Calculated properties

In (001)/CrB (111), coincidence cell 4
functional: r2SCAN+rVV10
work of separation: 2.00 J m-2
minimum interfacial distance: 2.43 angstrom
work function of In minus that of CrB: -1.01 eV

YB4 (001)/cubic TaN (100)
functional: r2SCAN+rVV10
work of separation: 2.78 J m-2
minimum interfacial distance: 1.48 angstrom
work function of YB4 minus that of TaN: 1.35 eV